Computed values

Lu deposited on Si(110) by r2SCAN => interface energy -1.47 J/m²
TiAl on BeTe(110) by r2SCAN => interface energy 0.460 J/m²
Ho deposited on InAs(110) by r2SCAN => interface energy -3.38 J/m²
Pd2Si deposited on GaAs(110) by r2SCAN => interface energy 1.03 J/m²
CoSi2 on CdSe(10-10) by r2SCAN => interface energy 1.71 J/m²
Ni2Si deposited on InGaAs2(110) by r2SCAN => interface energy 1.38 J/m²
Zn deposited on GaP(001) by r2SCAN => interface energy 0.543 J/m²
Ir deposited on GaP(110) by r2SCAN => interface energy 0.625 J/m²
Au deposited on BP(001) by r2SCAN => interface energy 0.860 J/m²
Ti2AlN deposited on GaP(001) by r2SCAN => interface energy -0.413 J/m²
YAs deposited on BeTe(110) by r2SCAN => interface energy -0.200 J/m²
TiAl deposited on CdSe(0001) by r2SCAN => interface energy -0.170 J/m²
PtGe2 deposited on InGaAs2(001) by r2SCAN => interface energy 0.823 J/m²
Rh2Si deposited on InP(110) by r2SCAN => interface energy 0.869 J/m²
Al on ZnSe(110) by r2SCAN => interface energy 0.355 J/m²
Mo deposited on InGaAs2(110) by r2SCAN => interface energy 1.28 J/m²